DFT results

* HfBr4 adsorbed on 4H-SiC(0001), with one OH on each top Si atom, coverage 1.02 per nm², intact: r2SCAN+rVV10 (remark: an idealized termination) surface deformation energy 1.30 eV, E(adsorbate in adsorbed geometry) − E(relaxed free adsorbate) 3.31 eV, interaction energy of the strained adsorbate and surface in the distortion/interaction analysis -5.52 eV, E_ads,nl (nonlocal dispersion part of the adsorption energy) -0.66 eV, ΔZPE_ads 0.02 eV, maximum harmonic frequency of the adsorbate 218 cm⁻¹
* SiMe3Cl adsorbed on bare W(110), coverage 0.88 per nm², intact: r2SCAN+rVV10 (remark: at best metastable, as a reacted form is lower in r2SCAN+rVV10) surface deformation energy 0.07 eV, E(adsorbate in adsorbed geometry) − E(relaxed free adsorbate) 0.08 eV, interaction energy of the strained adsorbate and surface in the distortion/interaction analysis -0.94 eV, E_ads,nl (nonlocal dispersion part of the adsorption energy) -0.46 eV
* iPrOH adsorbed on a free monolayer of h-BN, coverage 0.74 × 10¹⁴ cm⁻², molecular state: r2SCAN+rVV10 surface deformation energy 0.01 eV, E(adsorbate in adsorbed geometry) − E(relaxed free adsorbate) 0.00 eV, interaction energy of the strained adsorbate and surface in the distortion/interaction analysis -0.32 eV, E_ads,nl (nonlocal dispersion part of the adsorption energy) -0.20 eV
* atomic Cl adsorbed on a free monolayer of MoS2, coverage 0.72 per nm²: r2SCAN+rVV10 surface deformation energy 0.02 eV, interaction energy of the strained adsorbate and surface in the distortion/interaction analysis -0.87 eV, E_ads,nl (nonlocal dispersion part of the adsorption energy) -0.12 eV, ΔZPE_ads 0.01 eV, maximum harmonic frequency of the adsorbate 147 cm⁻¹
* atomic H adsorbed on Ge(100)-(2×1), with one OH and one H on each dimer, and every OH on the same side of the row, θ = 0.78 nm⁻²: r2SCAN+rVV10 (remark: at best metastable, as a reacted form is lower in r2SCAN+rVV10; a bond of the surface opens) surface deformation energy 1.95 eV, interaction energy of the strained adsorbate and surface in the distortion/interaction analysis -3.45 eV, E_ads,nl (nonlocal dispersion part of the adsorption energy) -0.04 eV, ΔZPE_ads 0.20 eV, maximum harmonic frequency of the adsorbate 2048 cm⁻¹
* WOCl4 adsorbed on Si(111), with one H on each top Si atom, coverage 0.87 per nm², intact: r2SCAN+rVV10 (remark: the gap nearly closes, so it's sensitive to the cell and method) surface deformation energy 0.01 eV, E(adsorbate in adsorbed geometry) − E(relaxed free adsorbate) 0.01 eV, interaction energy of the strained adsorbate and surface in the distortion/interaction analysis -0.46 eV, E_ads,nl (nonlocal dispersion part of the adsorption energy) -0.33 eV, ΔZPE_ads 0.01 eV, maximum harmonic frequency of the adsorbate 1059 cm⁻¹
* AlMe2(OiPr) adsorbed on hydroxylated monoclinic HfO2(-111), with 2.3 terminal OH and 2.3 bridging OH per nm², coverage 0.76 per nm², intact: r2SCAN+rVV10 surface deformation energy 1.09 eV, E(adsorbate in adsorbed geometry) − E(relaxed free adsorbate) 2.04 eV, interaction energy of the strained adsorbate and surface in the distortion/interaction analysis -6.37 eV, E_ads,nl (nonlocal dispersion part of the adsorption energy) -0.68 eV
* SO₂ adsorbed on hydroxylated anatase TiO₂(001) with 4.7 × 10¹⁴ terminal OH per cm², coverage 0.78 × 10¹⁴ cm⁻², molecular state: r2SCAN+rVV10 (remark: the real surface's reconstruction is left out) surface deformation energy 0.06 eV, E(adsorbate in adsorbed geometry) − E(relaxed free adsorbate) 0.00 eV, interaction energy of the strained adsorbate and surface in the distortion/interaction analysis -0.59 eV, E_ads,nl (nonlocal dispersion part of the adsorption energy) -0.20 eV, ΔZPE_ads 0.03 eV, maximum harmonic frequency of the adsorbate 1334 cm⁻¹
* Hf(MeCp)2Me(OMe) adsorbed on hydroxylated α-Al2O3(0001), with 15.3 bridging OH per nm², coverage 0.73 × 10¹⁴ cm⁻², molecular state: r2SCAN+rVV10 surface deformation energy 0.03 eV, E(adsorbate in adsorbed geometry) − E(relaxed free adsorbate) 0.10 eV, interaction energy of the strained adsorbate and surface in the distortion/interaction analysis -1.15 eV, E_ads,nl (nonlocal dispersion part of the adsorption energy) -0.67 eV
* SiCl₄ adsorbed on AlN(0001) with NH₂ on 3/4 of the top Al atoms and NH₃ on the remaining 1/4, coverage 1.00 × 10¹⁴ cm⁻², molecular state: r2SCAN+rVV10 (remark: the slab has an unscreened polarization field; at best metastable, as a reacted form is lower in r2SCAN+rVV10) surface deformation energy 0.00 eV, E(adsorbate in adsorbed geometry) − E(relaxed free adsorbate) 0.00 eV, interaction energy of the strained adsorbate and surface in the distortion/interaction analysis -0.40 eV, E_ads,nl (nonlocal dispersion part of the adsorption energy) -0.28 eV, ΔZPE_ads 0.01 eV, maximum harmonic frequency of the adsorbate 616 cm⁻¹
* HCOOH on an initially clean (100) surface of MgO, coverage 0.71 × 10¹⁴ cm⁻², molecular state: r2SCAN+rVV10 (remark: at best metastable, as a reacted form is lower in r2SCAN+rVV10) surface deformation energy 0.82 eV, E(adsorbate in adsorbed geometry) − E(relaxed free adsorbate) 1.87 eV, interaction energy of the strained adsorbate and surface in the distortion/interaction analysis -3.32 eV, E_ads,nl (nonlocal dispersion part of the adsorption energy) -0.21 eV, ΔZPE_ads 0.07 eV, maximum harmonic frequency of the adsorbate 3763 cm⁻¹
* SiH3(NiPr2) adsorbed on bare cubic TaN(100), distorted, coverage 0.65 per nm², intact: r2SCAN+rVV10 (remark: the thin slab distorts; the surface is metastable, as it has a lower form; at best metastable, as a reacted form is lower in r2SCAN+rVV10) surface deformation energy 0.44 eV, E(adsorbate in adsorbed geometry) − E(relaxed free adsorbate) 2.38 eV, interaction energy of the strained adsorbate and surface in the distortion/interaction analysis -4.83 eV, E_ads,nl (nonlocal dispersion part of the adsorption energy) -0.73 eV
* EtSH adsorbed on Si0.5Ge0.5(100)-(2×1), with one Cl on each dimer atom, coverage 0.82 × 10¹⁴ cm⁻², molecular state: r2SCAN+rVV10 (remark: one random arrangement of the alloy) surface deformation energy 0.00 eV, E(adsorbate in adsorbed geometry) − E(relaxed free adsorbate) 0.03 eV, interaction energy of the strained adsorbate and surface in the distortion/interaction analysis -0.28 eV, E_ads,nl (nonlocal dispersion part of the adsorption energy) -0.17 eV
* GaEt3 adsorbed on bare C54-TiSi2(001), coverage 0.64 × 10¹⁴ cm⁻², molecular state: r2SCAN+rVV10 (remark: the thin slab distorts; the surface is metastable, as it has a lower form; at best metastable, as a reacted form is lower in r2SCAN+rVV10) surface deformation energy 0.24 eV, E(adsorbate in adsorbed geometry) − E(relaxed free adsorbate) 1.17 eV, interaction energy of the strained adsorbate and surface in the distortion/interaction analysis -3.48 eV, E_ads,nl (nonlocal dispersion part of the adsorption energy) -0.68 eV
* GaMe3 adsorbed on fluorinated monoclinic ZrO2(-111), with 18.0 F per nm², coverage 0.75 per nm², intact: r2SCAN+rVV10 (remark: the surface is metastable, as it has a lower form; a bond of the surface opens) surface deformation energy 0.86 eV, E(adsorbate in adsorbed geometry) − E(relaxed free adsorbate) 0.49 eV, interaction energy of the strained adsorbate and surface in the distortion/interaction analysis -2.09 eV, E_ads,nl (nonlocal dispersion part of the adsorption energy) -0.26 eV
* ZrCp(NMe2)3 adsorbed on a free sheet of graphene, coverage 0.77 × 10¹⁴ cm⁻², molecular state: r2SCAN+rVV10 surface deformation energy 0.00 eV, E(adsorbate in adsorbed geometry) − E(relaxed free adsorbate) 0.08 eV, interaction energy of the strained adsorbate and surface in the distortion/interaction analysis -0.77 eV, E_ads,nl (nonlocal dispersion part of the adsorption energy) -0.56 eV
* InMe3 adsorbed on amorphous SiO2 with 4.1 OH per nm², coverage 0.69 × 10¹⁴ cm⁻², molecular state: r2SCAN+rVV10 (remark: one small patch, and a learned potential made the glass; the surface is metastable, as it has a lower form) surface deformation energy 0.18 eV, E(adsorbate in adsorbed geometry) − E(relaxed free adsorbate) 0.09 eV, interaction energy of the strained adsorbate and surface in the distortion/interaction analysis -1.12 eV, E_ads,nl (nonlocal dispersion part of the adsorption energy) -0.33 eV
* GaEt3 adsorbed on β-Si3N4(0001) with 6.0 NH2 and 6.0 NH per nm², coverage 0.67 × 10¹⁴ cm⁻², molecular state: r2SCAN+rVV10 surface deformation energy 0.32 eV, E(adsorbate in adsorbed geometry) − E(relaxed free adsorbate) 0.35 eV, interaction energy of the strained adsorbate and surface in the distortion/interaction analysis -1.88 eV, E_ads,nl (nonlocal dispersion part of the adsorption energy) -0.47 eV
* acetic acid adsorbed on Ru(0001), with a quarter layer of O in hcp hollows (2×2), coverage 0.99 × 10¹⁴ cm⁻², molecular state: r2SCAN+rVV10 surface deformation energy 0.06 eV, E(adsorbate in adsorbed geometry) − E(relaxed free adsorbate) 0.18 eV, interaction energy of the strained adsorbate and surface in the distortion/interaction analysis -1.62 eV, E_ads,nl (nonlocal dispersion part of the adsorption energy) -0.32 eV
* Pt(MeCp)Me3 adsorbed on fluorinated β-Ga2O3(010), with 2.9 terminal F and 8.7 bridging F per nm², coverage 0.73 × 10¹⁴ cm⁻², molecular state: r2SCAN+rVV10 (remark: the surface is metastable, as it has a lower form; a bond of the surface opens) surface deformation energy 1.75 eV, E(adsorbate in adsorbed geometry) − E(relaxed free adsorbate) 0.64 eV, interaction energy of the strained adsorbate and surface in the distortion/interaction analysis -3.88 eV, E_ads,nl (nonlocal dispersion part of the adsorption energy) -0.56 eV
* enol-Hacac/Cu(111) (clean surface), coverage 1.14 × 10¹⁴ cm⁻², molecular state: r2SCAN+rVV10 surface deformation energy 0.04 eV, E(adsorbate in adsorbed geometry) − E(relaxed free adsorbate) 0.04 eV, interaction energy of the strained adsorbate and surface in the distortion/interaction analysis -0.87 eV, E_ads,nl (nonlocal dispersion part of the adsorption energy) -0.50 eV
* SiCl₄ on an initially clean (100) surface of TiC, coverage 0.82 × 10¹⁴ cm⁻², molecular state: r2SCAN+rVV10 surface deformation energy 0.39 eV, E(adsorbate in adsorbed geometry) − E(relaxed free adsorbate) 4.13 eV, interaction energy of the strained adsorbate and surface in the distortion/interaction analysis -6.16 eV, E_ads,nl (nonlocal dispersion part of the adsorption energy) -0.62 eV, ΔZPE_ads 0.02 eV, maximum harmonic frequency of the adsorbate 789 cm⁻¹
* SO₂ adsorbate on a clean CoSi₂(111) substrate ending in a Si/Co/Si trilayer, coverage 0.91 × 10¹⁴ cm⁻², molecular state: r2SCAN+rVV10 surface deformation energy 0.20 eV, E(adsorbate in adsorbed geometry) − E(relaxed free adsorbate) 1.70 eV, interaction energy of the strained adsorbate and surface in the distortion/interaction analysis -4.48 eV, E_ads,nl (nonlocal dispersion part of the adsorption energy) -0.28 eV, ΔZPE_ads 0.03 eV, maximum harmonic frequency of the adsorbate 744 cm⁻¹
* atomic N adsorbed on bare wurtzite ZnO(10-10), θ = 0.75 nm⁻²: r2SCAN+rVV10 (remark: a bond of the surface opens) surface deformation energy 4.04 eV, interaction energy of the strained adsorbate and surface in the distortion/interaction analysis -5.90 eV, E_ads,nl (nonlocal dispersion part of the adsorption energy) -0.09 eV, ΔZPE_ads 0.10 eV, maximum harmonic frequency of the adsorbate 1125 cm⁻¹